Calculated properties

SrCu2Ga [R-3m]
functional: PET-OMat-S (machine-learned potential)
ΔH$_{f}$: -0.3 eV atom⁻¹